{"compound": "ordered Ta0.5Nb0.5SSe", "system": "Se_S^0 in a sheet, 36-atom host supercell", "method": "PBEsol", "height between the outermost atoms [Å]": 3.429, "mean outward shift of the defect site's first shell of neighbours [Å]": -0.008, "largest shift of a host atom [Å]": 0.050}
{"compound": "Zr2CS MAX phase", "space_group": "P63/mmc", "method": "LDA", "density of states within about 0.4 eV of the Fermi level [states/eV per atom]": 0.212}